First-principles data

Within GGA-PBEsol, a (001) slab of orthorhombic platinum silicide (space group Pnma, no. 62) (8.9 Å film) is found to have a ⟨d_NN⟩ of 2.399 angstrom, a film thickness measured between the outermost atomic centers of 7.852 angstrom and a shortest interatomic distance of 2.373 angstrom.
Within r²SCAN, a S dopant on a P site (site 1 of 3) in Ga4Al2N3P3 (space group P3m1, no. 156) (1 in 9) is found to have a theoretical E_LUMO − E_HOMO of 0.000 eV.
Within PET-OMat-S (machine-learned potential), Mo3FeAl2 (space group P4mm, no. 99) is found to have an average volume per atom of 14.7 Å^3/atom.
The (11-20) surface of KO3Br (space group R3m) (14.8 Å film) was studied in HSE, where its theoretical lowest direct band-gap energy E_dir equals 5.471 eV.
A (001) slab of CoCuTe4 (space group P21/c, no. 14) (9.5 Å film) was studied in GGA-PBEsol, where its surface energy γ equals 0.54 J/m².
Within r²SCAN, the neutral Zr vacancy in C14 Laves phase ZrRe2 (36-atom cell) is found to have an average outward movement of the atoms coordinating the defect site of -0.043 angstrom and a maximum displacement of a host atom from its unrelaxed position of 0.184 angstrom.
SnPtS2Se2 (space group Pm, no. 6) was studied in PBE+D3(BJ), where its average volume per atom equals 21.3 Å^3/atom.
The neutral Se vacancy (site 3 of 3) in HfSnSSe3 (space group P3m1, no. 156) (24-atom cell, from the pure elements) was studied in GGA-PBE (remark: doubtful: it includes the strain energy of another functional's geometry), where its E_f equals 3.45 eV.
Within PBEsol+D3(BJ), a (100) slab of Mg2ZnO3 (space group P21/m, no. 11) (5.1 Å film) is found to have a valence band maximum below the vacuum level of 6.60 eV.
Within GGA-PBE, the neutral Si vacancy (site 3 of 4) in TiNbSi4 (space group Amm2, no. 38) (30-atom cell) is found to have an average outward movement of the atoms coordinating the defect site of -0.034 angstrom and a maximum displacement of a host atom from its unrelaxed position of 0.165 angstrom.
A (11-20) slab of AgGaSbCl (space group R3m, no. 160) (4.4 Å film) was studied in GGA-PBE, where its electron affinity (EA) equals 3.43 eV.
Within PBE+D3(BJ), a 2D sheet of BiAsSeTe2 (space group R3m, no. 160) (3 layers) (remark: doubtful) is found to have an electron affinity (EA) of 4.64 eV.
Within PBE0+D3(BJ), a (11-20) slab of wurtzite silver bromide (space group P63mc, no. 186) (13.1 Å film) is found to have an electron affinity (EA) of 3.94 eV. When AgBr (Fm-3m) is measured, the electron affinity is 3.5 eV (p-type).
A 2D sheet of Sn2ZnO3 (space group P21/m, no. 11) (2 layers) was studied in HSE06@PBE, where its valence band maximum below the vacuum level equals 4.81 eV.
Within PET-OMat-S (machine-learned potential), Li4C2P3N (space group Amm2) is found to have an average volume per atom of 20.8 Å^3/atom.
A neutral In antisite on the Ga site (site 2 of 4) in ordered In0.2Ga0.8P0.6As0.4 (space group Cm, no. 8) (30-atom cell, from the pure elements) was studied in PET-OMAD-S (machine-learned potential), where its E_f equals 0.32 eV.
In3Ga2Al3P7N (space group Cm, no. 8) was studied in vdW-DF (remark: doubtful: the gap is so narrow that the bands may be crossed or inverted), where its theoretical E_gap equals 0.11 eV.
YNbO4 (space group P2/c) was studied in MACE-MPA-0 (machine-learned potential), where its VRH shear modulus G equals 59.64 GPa, its Young's modulus (Voigt–Reuss–Hill average) equals 157.0 GPa, its VRH Poisson's ratio equals 0.317, its v_L (polycrystal) equals 6.447 km/s, its transverse elastic wave velocity in the polycrystal equals 3.341 km/s and its Debye temperature from elastic wave velocities equals 476.8 K.
A (001) slab of CaC2-type barium peroxide (6.9 Å film) was studied in HSE06@PBE, where its theoretical E_gap equals 4.17 eV.
Within GGA-PBEsol, a neutral Ge antisite on the Si site (site 2 of 2) in GeSi2N4 (space group Cc, no. 9) (28-atom cell) is found to have a theoretical max. energy gap near E_F of 3.184 eV and a theoretical E_LUMO − E_HOMO of 3.184 eV.
A (11-20) slab of ordered ZnS0.6Se0.4 (space group R3m, no. 160) (7.6 Å film) was studied in GGA-PBE, where its electron affinity (EA) equals 3.41 eV.
ordered Ga0.75Al0.25Sb0.5As0.5 (space group Pm, no. 6) was studied in r²SCAN (remark: doubtful), where its conduction-band effective mass equals 0.07 m0.
A (111) slab of ThTl3 (space group Pm-3m, no. 221) (11.0 Å film) was studied in r2SCAN+SOC, where its workfunction equals 3.75 eV.
Within GGA-PBEsol, TiHfCN (space group R-3m, no. 166) is found to have a density of states N(E) averaged over approximately E_F ± 0.4 eV of 0.307 states/eV per atom.
Within PBE+D3(BJ), a (11-20) slab of ordered Mg0.5Cd0.5S0.5Se0.5 (space group P3m1, no. 156) (4.2 Å film) is found to have a theoretical E_gap of 2.90 eV.
Within rVV10, ordered Ge0.5Si0.5O2 (space group P2, no. 3) is found to have a theoretical E_gap of 4.17 eV.
A 2D sheet of InSbSTe2 (space group R3m, no. 160) (3 layers) was studied in PBE+D3 (remark: doubtful), where its electron affinity (EA) equals 4.81 eV.
Within GGA-PBE, a (010) slab of ordered Sc0.5In0.5N (space group Pmmn, no. 59) (6.9 Å film) is found to have a valence band maximum below the vacuum level of 4.04 eV.
Within GGA-PBEsol, the neutral Pt vacancy (next to 6 In and 3 Y) in YPtIn (space group P31m, no. 157) (27-atom cell) is found to have a density of states N(E) averaged over approximately E_F ± 0.4 eV of 0.562 states/eV per atom.
Within BLYP+D3(BJ), a S dopant on a Br site in CdI2-type magnesium bromide (under -0.5% of biaxial strain in the (0001) plane, 1 in 18) is found to have a cell spin magnetic moment of 1 μB and a maximum atom-resolved spin moment of 0.729 μB.
Within GGA-PBEsol, PtPdSi (space group I-4m2, no. 119) is found to have a density of states N(E) averaged over approximately E_F ± 0.4 eV of 0.414 states/eV per atom.
NbMoSe3Te (space group P3m1, no. 156) was studied in r2SCAN+rVV10, where its density of states N(E) averaged over approximately E_F ± 0.4 eV equals 0.429 states/eV per atom.